Computed values

With LAK on r2SCAN geometries, we obtain for a Zn atom (bonded to 4 O; 2.79 Å from the defect) at an O vacancy (charge 0; the missing O was bonded to 3 In and 1 Zn; nearest metals In at 1.9 Å, Zn at 2.3 Å, In at 2.4 Å, In at 2.5 Å and Zn at 2.8 Å) in amorphous indium gallium zinc oxide with an atomic ratio of In:Ga:Zn = 2:1:3 (remark: such values missed their lab check; a learned potential made the glass; it may ionize in a larger cell) an electric quadrupole interaction constant C_Q(⁶⁷Zn) of 21.5 MHz. With DFT-r2SCAN, we obtain for a Zn atom (neighbours O at 1.91, 1.96, 1.98 and 2.14 Å; nearest metal Ga at 3.17 Å; 2.46 Å from the defect) at interstitial H (charge +1; as a hydroxyl; nearest metals Ga at 2.4 Å, Zn at 2.5 Å, Zn at 2.6 Å, Ga at 2.8 Å and Ga at 3.1 Å) in amorphous Ga-Zn oxide (Ga:Zn = 2:1) (remark: such values missed their lab check; a learned potential made the glass) an electric quadrupole interaction constant C_Q(⁶⁷Zn) of -22.3 MHz and an asymmetry ηQ of the quadrupole coupling tensor of 0.89. With LAK on r2SCAN geometries, we obtain for a Zn atom (bonded to 4 O; 3.71 Å from the defect) at interstitial H (charge -1; as a hydroxyl; nearest metals Zn at 2.5 Å, Zn at 2.5 Å, Zn at 2.6 Å, Zn at 2.7 Å and In at 2.9 Å) in amorphous In-Zn-O with In:Zn = 1:5 (remark: such values missed their lab check; a learned potential made the glass; it may ionize in a larger cell; metals trap two of the electrons, and in HSE06 such forms are almost never as stable as charge +1; includes a lasting rearrangement of the glass) an electric quadrupole interaction constant C_Q(⁶⁷Zn) of 15.2 MHz. With DFT-r2SCAN, we obtain for a Zn atom (bonded to 4 O; 3.88 Å from the defect) at an O vacancy holding one H (charge -1; as H on metal; the missing O was bonded to 1 In and 3 Zn; nearest metals Zn at 1.5 Å, Zn at 1.9 Å, In at 2.2 Å, Zn at 2.7 Å and Zn at 2.9 Å) in amorphous In-Zn-O with In:Zn = 1:3 (remark: such values missed their lab check; a learned potential made the glass; it may ionize in a larger cell; metals trap two of the electrons, and in HSE06 such forms are almost never as stable as charge +1) an electric quadrupole interaction constant C_Q(⁶⁷Zn) of 18.3 MHz and an asymmetry ηQ of the quadrupole coupling tensor of 0.28.